{"formula": "CaIn2As", "sg": "#38", "xc": "r²SCAN+rVV10", "resistivity times mean free path along worst axis [×10⁻¹⁶ Ω m²]": 30.1}
{"formula": "LaPt3Sb", "sg": "#107", "case": "recoil-free γ-ray resonance absorption by antimony-121", "xc": "r2SCAN", "isomer shift against InSb (Sb) [mm/s]": 2.17, "quadrupole coupling (Sb) [mm/s]": 1.82, "field gradient Vzz (Sb) [×10²¹ V/m²]": -4.15, "field gradient's asymmetry (Sb)": 0.00}
{"formula": "BiGaCr2S6", "sg": "#11", "xc": "r2SCAN", "distance to the next valence band of its spin [eV]": 0.06}
{"formula": "Y5Sn2Si2", "sg": "Cmce", "xc": "r2SCAN", "interband ε2 (3 eV)": 11, "interband ε2 (5 eV)": 8.8}
{"formula": "Sr2Au2In", "sg": "C2/c", "xc": "r2SCAN", "states at the Fermi level per eV per atom of its element (Sr 4d)": 0.57, "states at the Fermi level per eV per atom of its element (Au 5d)": 0.094, "states at the Fermi level per eV per atom of its element (In 5s)": 0.033, "states at the Fermi level per eV per atom of its element (In 5p)": 1.18}
{"formula": "MgGaBi", "sg": "F-43m", "xc": "r²SCAN+rVV10", "mean Bader basin volume (Mg) [Å³]": 7.1, "mean Bader basin volume (Ga) [Å³]": 27.8, "mean Bader basin volume (Bi) [Å³]": 44.0}
{"formula": "LaCoPdGe2", "sg": "I-4m2", "xc": "r2SCAN", "electrons per atom (filled shells, La 5d)": 2.2, "band centre from the Fermi level (filled shells, La 5d) [eV]": -2.49, "electrons per atom (filled shells, La 4f)": 0.2, "band centre from the Fermi level (filled shells, La 4f) [eV]": -1.93, "electrons per atom (filled shells, Co 3d)": 7.8, "band centre from the Fermi level (filled shells, Co 3d) [eV]": -2.23}
{"formula": "PdAg4Au7", "sg": "#2", "xc": "r2SCAN", "states at the Fermi level [per eV per atom]": 0.25}
{"formula": "Mg2Pt3Ga", "sg": "#166", "xc": "r2SCAN", "unscreened plasma energy of free electrons [eV]": 4.20, "least unscreened plasma energy over polarisations [eV]": 3.44, "lowest plasmon [eV]": 14.35, "plasmonic quality −ε1/ε2 at 633 nm": 0.21, "sunlight absorbed by an opaque piece [%]": 39, "daylight through a 10 nm film [%]": 22}
{"formula": "MnIn2I8", "sg": "C2/m", "xc": "r²SCAN+U+rVV10", "hole mass (along b) [m_e]": 0.65, "hole mass (at 30° from [101]) [m_e]": 9.2, "hole mass (at 9° from [10−1]) [m_e]": 21}
{"formula": "Na2YAcSe4", "sg": "#10", "xc": "r²SCAN with spin–orbit coupling", "valence spin splitting [meV]": 0.00, "valence spin splitting coefficient α [eV Å]": 0.00, "conduction spin splitting [meV]": 0.00, "conduction spin splitting coefficient α [eV Å]": 0.00}
{"formula": "PtAgZn2", "sg": "#47", "xc": "r2SCAN", "mean Bader charge (Pt) [e]": -0.81, "mean Bader charge (Ag) [e]": -0.18, "mean Bader charge (Zn) [e]": 0.49}